Calculated properties

Calculations on N on O's site next to W on In's site in InGaZnO4 in P2/m (Ga and Zn ordered in rows, charge +1, spin 1/2, on the In site with 6 O at a mean 2.19 Å and the O site with 1 Ga and 3 In at a mean 2.15 Å, about Cs symmetry, nucleus: Ga with 4 O at 1.88 to 2.08 Å and 1 N at 2.04 Å, 3.48 Å from the atom with the most spin) with r2SCAN on HSE06 geometries (remark: sensitive to the k-mesh; rough, as it's sensitive to the k-mesh; the isotropic part lacks core polarization; in a test radical the isotropic part was over 25% off the all-electron value) yield an isotropic ⁶⁹Ga hyperfine coupling a of 4.28 MHz and an axial ⁶⁹Ga hyperfine coupling b (A∥ = a + 2b) of -0.52 MHz.
With PBEsol on HSE06 geometries, we obtain for a defect pair of indium on the gallium site and zinc on the gallium site in hexagonal GaN (charge 0, spin 1/2, about Cs symmetry, nucleus: Ga with 4 N at 1.94 to 1.96 Å, 1.94 Å from the atom with the most spin) (remark: the isotropic part lacks core polarization) an isotropic ⁶⁹Ga hyperfine coupling a of -35.8 MHz and an axial ⁶⁹Ga hyperfine coupling b (A∥ = a + 2b) of -0.96 MHz.
Calculations on a defect pair of carbon on the oxygen site and lithium on the gallium site in monoclinic Ga2O3 (charge +1, spin 1/2, on the Ga site with 6 O at a mean 2.00 Å and the O site with 4 Ga at a mean 2.01 Å, about Cs symmetry, nucleus: Ga with 5 O at 1.91 to 2.00 Å, 3.41 Å from the atom with the most spin, mean of 2 alike) with PBEsol on HSE06 geometries (remark: this charge is never the stable one; the isotropic part lacks core polarization) yield an isotropic ⁶⁹Ga hyperfine coupling a of 30.0 MHz and an axial ⁶⁹Ga hyperfine coupling b (A∥ = a + 2b) of 1.77 MHz.
Calculations on a defect pair of boron on the gallium site and a vacancy on the arsenic sublattice in zinc-blende GaAs (charge 0, spin 1/2, about Cs symmetry, nucleus: Ga with 3 As at 2.50 to 2.62 Å and 1 Ga at 2.86 Å, 4.15 Å from the atom with the most spin, mean of 2 alike) with DD-PBE0 on HSE06 geometries (remark: this charge is never the stable one; rough, as it's sensitive to the k-mesh; the isotropic part lacks core polarization) yield an isotropic ⁶⁹Ga hyperfine coupling a of 54.2 MHz and an axial ⁶⁹Ga hyperfine coupling b (A∥ = a + 2b) of 1.26 MHz.
With r2SCAN on HSE06 geometries, we obtain for a defect pair of magnesium on the gallium site and a vacancy on the phosphorus sublattice in cubic GaP (charge -1, spin 1/2, about Cs symmetry, nucleus: Ga with 3 P at 2.38 to 2.41 Å, with the most spin) (remark: the isotropic part lacks core polarization; in a test radical the isotropic part was over 25% off the all-electron value) an isotropic ⁶⁹Ga hyperfine coupling a of 1762 MHz and an axial ⁶⁹Ga hyperfine coupling b (A∥ = a + 2b) of 73.7 MHz.
Calculations on a defect pair of gallium on the aluminum site and a vacancy on the oxygen sublattice in theta-Al2O3 (charge +1, spin 1/2, on the Al site with 4 O at a mean 1.77 Å and the O site with 3 Al at a mean 1.83 Å, about Cs symmetry, nucleus: Ga with 3 O at 1.83 to 1.87 Å, part of the defect and with the most spin) with HSE (remark: this charge is never the stable one; the isotropic part lacks core polarization) yield an isotropic ⁶⁹Ga hyperfine coupling a of 2258 MHz and an axial ⁶⁹Ga hyperfine coupling b (A∥ = a + 2b) of 86.4 MHz.